Calculated properties

Y impurity at the Σ5 (310)[001] symmetric tilt grain boundary in face-centered cubic Cu, one solute atom per 0.81 nm² | DFT (r2SCAN) (remark: only its sign was checked against measurements) | Rice-Wang change in cleavage work per impurity atom (negative when embrittling), impurity at its minimum-energy site on either cleaved surface 0.25 eV | segregation-induced change in ideal work of fracture per unit area, solute at its most stable site on either fracture surface 0.05 J/m²